Calculations on a free-standing (100) slab of monoclinic (P21/c) Hf0.5Zr0.5O2 with 6 cation layers (alternating Hf and Zr planes, 1 × (2 N substituted for 3 O) per 27 Å² cell on each surface) with r2SCAN+rVV10 (remark: not checked against measurements) yield a surface stress along the 5.21 Å cell edge (tensile positive) of -3.32 N/m, a surface stress τ transverse to the 5.21 Å unit-cell edge (τ > 0 tensile) of -2.81 N/m and a magnitude of the surface stress fxy (x along the 5.21 Å cell edge) of 0.00 N/m.